| formula | space group | case | functional | remark | result |
|---|---|---|---|---|---|
| 4H-silicon carbide | P63mc | Mn_Si, 4H polytype, charge -1, spin 2, on the quasi-cubic site of Si, about Cs symmetry, nucleus: Mn with 4 C at 2.01 to 2.04 Å, part of the defect and with the most spin | DD-PBE0 on HSE06 geometries | transition-metal guests' couplings missed their lab check; the orbital term is left out, and may be large | A_iso(⁵⁵Mn) -70.6 MHz; ⁵⁵Mn dipolar HFC constant (A∥ − A_iso)/2 -19.1 MHz |
| reaction of the HF2⁻ anion with Si(OH)3–OSi(OH)3 (model compound for SiO2) that cleaves the Si–O linkage in water | - | 4 extra explicit H2O, [etchant] = 1 M, associative pathway | ωB97M-V/SMD//B3LYP-D4 | this method missed its lab check; the change with temperature is unreliable | Gibbs free energy barrier at 80 °C (largest rise from the reactants or any preceding minimum) 46.7 kJ mol⁻¹; base-10 logarithm of the per-bond Eyring rate in s⁻¹ at 80 °C and an etchant concentration of 1 mol L⁻¹ 6.0 |
| gaseous Hf(OEt)2 | - | name: diethoxohafnium | ωB97M-V without VV10//ωB97X-D3(BJ) | - | molecular dipole moment 2.21 D |
| regular Si atom (as a self-trapping site) near the interface of monoclinic HfO2(001) on amorphous SiO2 | - | within a-SiO2, 0.6 Å beyond interface 1, first shell of 4 O | DFT-HSE06 | one site in one model; a metastable level; includes a wider rearrangement of the stack; the carrier is trapped on other atoms nearby; this method missed its lab check; includes rebonding | ε_vert(-2→-1) − E_VBM(monoclinic HfO2) 2.29 eV; Franck-Condon relaxation energy in charge state -1 after the vertical transition from -2 2.46 eV; configuration coordinate displacement ΔQ for the -1/-2 transition 17.2 amu^½ Å |
| H3PO4-induced Sn–N bond rupture in the oxidized tin nitride surface model Sn(OH)3-NHSn(OH)3 under aqueous conditions | - | 3 additional explicit H₂O, etchant at 1 mol L⁻¹, path starting with binding of the new group at the metal center | ωB97M-V/SMD//B3LYP-D4 | this method missed its lab check; rough, as its top isn't a saddle; the metal has fewer neighbors than in many solids, so may react far more easily than its film; the metal may hold too few waters; ωB97M-V's barriers on metals are below measured ones; forms with a further bridge, which can be much lower, were left out | in vacuo electronic energy contribution to the free energy of activation at 25 °C 49.9 kJ mol⁻¹; continuum solvation contribution to the Gibbs energy of activation at 25 °C 22.3 kJ mol⁻¹; ZPE part of the Gibbs barrier (25 °C) -9.2 kJ mol⁻¹; thermal enthalpy contribution to ΔG‡ at 25 °C 0.4 kJ mol⁻¹; entropic contribution (−TΔS‡) to the Gibbs free energy of activation at 25 °C -2.2 kJ mol⁻¹ |
| CH2CHCH2 adlayer on the Ni/Si-terminated NiSi(111) surface | - | supercell area of 1.16 nm² | rev-vdW-DF2 | not checked against measurements; the surface itself rearranges; lies above a mixture of thinner and denser layers in rev-vdW-DF2 | mean energy of formation per adsorbate from CH4(g) and H2(g) at 4.3 per nm² 2.22 eV |
| breakdown of CH3C(N)NC(CH2)CH2 already adsorbed on copper (111) into CH2C(CH2)N* and CH3CN* | - | - | rev-vdW-DF2 | - | d(N–C) at the transition state for the bond being cleaved 2.00 Å; absolute value of the transition-state imaginary frequency, frozen slab 306 cm^-1; net adsorbate charge at the transition state from Bader analysis -1.08 e; ZPE(TS) − ZPE(reactant state) -0.08 eV |
| Al(CH3)ClI on the Al-terminated (110) surface of Al3Ta | - | - | optB88-vdW//rev-vdW-DF2 | the same calculation in rev-vdW-DF2 missed its lab check on binding energies | adsorption Gibbs free energy ΔG_ads(T, p) at T = 200 °C and p = 10 Pa, harmonic approximation -0.71 eV; adsorption Gibbs free energy ΔG_ads(T, p) at T = 300 °C and p = 10 Pa, harmonic approximation -0.43 eV; adsorption Gibbs free energy ΔG_ads(T, p) at T = 400 °C and p = 10 Pa, harmonic approximation -0.16 eV |
| oxygen vacancy (V_O) in the vicinity of the SiO2/Si(110) interface | - | within a-SiO2, 4.7 Å beyond interface 2, first shell of 2 Si | TASK | one site in one model; the same calculation in HSE06 missed its lab check | effective correlation energy U_eff at charge state +1 -3.12 eV |
| diamond (carbon) | - | Au_C | DFT-r2SCAN | this charge state isn't settled | nearest-neighbour Au–C distance, charge state +1 1.88 Å; gold displacement from the lattice site in the +1 charge state 0.04 Å |
| t-HfO2:Ca (P42/nmc) with 3.12% Ca on the cation sublattice and 1.56% charge-compensating V_O on the O sublattice | - | 0% biaxial strain relative to the polar phase's (001) plane, lowest-energy orientation for this phase, one Hf31CaO63 SQS cell | DFT-PBEsol | not checked against measurements | mean high-frequency relative permittivity 5.08 |
| a-InGaZnO4 model prepared by cooling at 270 K/ps | - | O atom (bonded to 3 In and 1 Zn; 3.74 Å from the defect) at interstitial H (charge -1; as a hydroxyl; nearest metals In at 2.7 Å, In at 2.8 Å, Ga at 3.2 Å, In at 3.5 Å and Zn at 3.5 Å) | LAK on r²SCAN geometries | such values missed their lab check; a learned potential made the glass; it may ionize in a larger cell; metals trap two of the electrons, and in HSE06 such forms are almost never as stable as charge +1 | ¹⁷O QCC (C_Q) 2.96 MHz |
| hafnium oxide | Pca21 | nearest-neighbor C_O–Si_Hf pair, lowest-energy structure taken separately for each charge | DFT-HSE06 | not checked against measurements | relaxation volume for q = +2, EF at the VBM 0.8 Å3; relaxation volume ΔV_rel of the +2 charge state, Fermi energy at the conduction band edge 3.7 Å3; dE_f/dε_∥ ((001) biaxial strain, tension positive, charge state +2, EF = E_VBM) -156 meV/%; rate of change of formation energy with axial tensile strain, stress applied along [100] only, charge +2, electron chemical potential at the valence band maximum -217 meV/% |
| gaseous SnEt3 | - | name: triethyltin | ωB97X-D3(BJ) | - | net atomic charge of tin in the Hirshfeld scheme 0.34 e; Hirshfeld charge on each ethyl group -0.11 e; spin population (Hirshfeld) of the tin atom 0.72; Hirshfeld spin population on each ethyl ligand 0.09 |
| reaction Sc(cyclo[CCHCHCHCH])* → Sc* + cyclo[CCHCHCHCH]* on Al/Sc-terminated Al3Sc(111) precovered with 10.3 N per nm² | - | supercell area of 1.16 nm² | harmonic transition-state theory on RPBE//rev-vdW-DF2 | the surface itself rearranges; the layer rearranges into a higher form than its reference, and a lower one may exist; the barrier may be far too high, as the path may not begin at the reactant's lowest pose; the saddle has no imaginary mode on a rigid slab; may include a further rebuilding of the surface | log10 of the forward rate constant in s⁻¹ at 200 °C -1.5; log10 of the forward rate constant in s⁻¹ at 300 °C 1.0; log10 of the forward rate constant in s⁻¹ at 400 °C 2.8 |
| TaP | I41md | free-standing 1.14 nm thick (001) film, 8 atomic layers, unlike faces with the top one Ta-terminated, 300 K, current along the less conductive in-plane <100> axis | PBEsol + non-self-consistent spin-orbit coupling on rescaled r²SCAN geometries | not checked against measurements; functionals differ widely on its moments | ballistic Landauer conductance per width 6.36 G₀/nm; area-normalized ballistic conductance 0.435 ×10¹⁵ S/m²; ballistic conductance per unit area relative to bulk 12.2; conductivity normalised by its bulk value at the same constant τ 8.01 |
| C96H54 model of a-C:H at 36 at% H | - | one triplet O2 molecule, bottleneck of one simulation box, all-C ring of size 26, nearest atom of the unperturbed glass 1.43 Å from the center, minimum guest–host separation r(O···H) = 1.70 Å | PBE0-D3(BJ) on r²SCAN+rVV10 geometries | not checked against measurements; the glass is a bond-switching model; the search can miss sites where the gas takes an electron or reacts | activation energy of permeability (peak of the lowest-barrier path across the glass, gas-phase reference) 1.87 eV |
| V_O near an interface of ZrO2/SiO2/Si(001) | - | 0.1 Å into the amorphous SiO2 from interface 1, the upper (001) face of Si against SiO2, at a site bonded to 2 Si, Fermi level at the VBM of Si, against O2 molecules | DFT-HSE06 | one site in one model; not checked against measurements | formation energy of the defect with charge q = 0 4.45 eV |
| P4mm PbTiO3(001) ferroelectric capacitor with SrO-terminated SrRuO3(001) top and bottom electrodes in short circuit | - | ferroelectric thickness 17 cation layers, TiO2 terminal planes, -3% strain along both in-plane axes, cubic perovskite SrRuO3 contacts strained to match the film, ideally abrupt interfaces, one domain | PBEsol on r²SCAN+rVV10 geometries | not checked against measurements; sensitive to spin; carriers spilled into the film in r2SCAN+rVV10, so barriers and fields reflect a pinned band edge, not the interface | normal component of the electric field within the film (negative if directed against the polarisation) -6.8 MV/cm |
| thermal ALD of Ru on Ru(0001) from Ru(EtCp)(dmpd), then O2, then H2 | - | doses: 10 Pa for 2 s then 100 Pa for 10 s then 100 Pa for 10 s, with 5 s purges, dmpd: 2,4-dimethylpentadienyl | a mean-field microkinetic model on r²SCAN+rVV10//rev-vdW-DF2 (worse than guessing on published processes) | this model missed its lab check; the model has no sink for the precursor's carbon, so any that stays limits growth | lowest deposition temperature within the ALD window, scanned from 50 to 400 °C 225 °C |
| Sn2Ta | Fddd | relaxed using the r2SCAN functional, a the shortest axis and c the longest | r²SCAN + SOC | - | specific Sharvin conductance, (111) plane 0.382 ×10¹⁵ S/m² |
| the aqueous cleavage of the Sn-O bond of Sn(CH3)(OH)2-OSn(OH)2CH3 (a cluster model of a tin-oxo resist) by HF | - | 3 further explicit waters, etchant at 1 mol/L, a path on which the metal first binds the new group | r²SCAN-D4/SMD//B3LYP-D4 | this method missed its lab check; the change with temperature is unreliable; the metal has fewer neighbors than in many solids, so may react far more easily than its film; the metal may hold too few waters; ωB97M-V's barriers on metals are below measured ones; forms with a further bridge, which can be much lower, were left out | base-10 logarithm of the per-bond Eyring rate in s⁻¹ at 80 °C and an etchant concentration of 1 mol L⁻¹ 6.0 |
| gas-phase dissociative electron attachment e⁻ + Nb(NtBu)(NEt2) → Nb(NEt2) + NtBu⁻ | - | - | PBE0-D3(BJ)//ωB97X-D3(BJ) | not checked against measurements; a ground state's spin is unsure | thermochemical threshold at 0 K 4.72 eV |
| methylated a-SiO2 slab modeling SiOCH, bearing 2.8 Si-CH3 groups and 1.4 OH groups per nm² | - | reaction CoCp(CO)2 → Co(C5H5)(CO)* + CO (CoCp(CO)2 = dicarbonyl(cyclopentadienyl)cobalt), supercell area 1.45 nm², p_gas = 10 Pa | transition-state theory on rev-vdW-DF2//r²SCAN+rVV10 | this method missed its lab check on sticking probabilities; one patch of a glass that a learned potential made; the slab may have a lower form; with estimated vibrations | log10 of the rate constant from the adsorbed state in s⁻¹ at 250 °C -4.9 |
| AlN(10-10) passivated with one NH2 group on every outermost Al and one H atom on every outermost N | - | band of the symmetric N-H stretch of weakly hydrogen-bonded NH2 bonded to Al (2 modes per cell) at the reacting site before the step N-H* + SiMe3(NMe2) → N-SiMe3* + HNMe2, 0.9 nm² surface cell | DFT-PBEsol | not checked against measurements; rough, from few k-points | absolute IR intensity A per cell (E ∥ surface, both directions summed) 410 km/mol |
| the gas-phase abstraction Ir(acac)(CO)2 + CH3 → Ir(CH3C(O)CHC(CH2)O)(CO)2 + CH4 | - | acac: acetylacetonate | transition-state theory with Eckart tunneling on ωB97M-V//ωB97X-D3(BJ) | not checked against measurements | log₁₀ of the rate coefficient in cm³ molecule⁻¹ s⁻¹ at 100 °C in the high-pressure limit -17.9; log₁₀ of the rate coefficient in cm³ molecule⁻¹ s⁻¹ at 200 °C in the high-pressure limit -17.0; log₁₀ of the rate coefficient in cm³ molecule⁻¹ s⁻¹ at 300 °C in the high-pressure limit -16.3; log₁₀ of the rate coefficient in cm³ molecule⁻¹ s⁻¹ at 400 °C in the high-pressure limit -15.8 |
| suspended 6-cation-layer-thick TiO2 membrane cut parallel to the (001) plane of anatase (I41/amd) | - | double-sided adsorption, 8 H2O per side per (2×2) cell of 57 Å² | one-shot HSE06 on r²SCAN+rVV10 orbitals and geometries | the same calculation in r2SCAN+rVV10 missed its lab check | surface energy γ (mean of both faces, relative to the crystal and free H2O at 0 K) -0.56 J m⁻²; integral adsorption energy per H2O, starting from the uncovered film (negative for exothermic uptake) -0.733 eV |
| reaction AlH2(N(CH3)3)* → AlH2* + N(CH3)3* on Al-terminated θ-CuAl2(001) | - | - | optB88-vdW//rev-vdW-DF2 | this method puts whole depositions too far uphill | ΔE of reaction with adsorbates at infinite separation 0.04 eV |
| formation of SiF3 and CH3F from SiF4 and CH3 via gas-phase abstraction | - | - | PBE0-D3(BJ)//ωB97X-D3(BJ) | the same calculation in ωB97M-V missed its lab check on activation energies | enthalpy of activation at 298 K (doublet pathway, from separated reactants) 254.8 kJ mol⁻¹ |
| gas-phase dissociative ionization e⁻ + InH2(OSiMe3) → InH(OSiMe3)⁺ + H + 2 e⁻ | - | - | B2GP-PLYP-D3(BJ)//ωB97X-D3(BJ) | not checked against measurements | thermochemical threshold at 0 K 9.57 eV |
| amorphous In-Zn oxide (In:Zn = 1:3) | - | Zn atom (bonded to 5 O at 1.95 to 2.43 Å), defect-free, quenched sample 2 | r²SCAN with semicore states | such values missed their lab check; a learned potential made the glass | zinc-67 quadrupolar coupling C_Q 28.6 MHz |
| In-Zn-O in the amorphous phase (In:Zn at. ratio 1:2) | - | In atom (bonded to 6 O; 3.48 Å from the defect) at an O vacancy (charge +2; the missing O was bonded to 4 In; nearest metals In at 2.4 Å, In at 2.4 Å, In at 2.5 Å, In at 2.7 Å and Zn at 3.0 Å) | HSE06 on r²SCAN geometries | such values missed their lab check, which had only other elements; a learned potential made the glass; the structure isn't a minimum in HSE06 | ¹¹⁵In nuclear quadrupole coupling constant (C_Q) 249 MHz |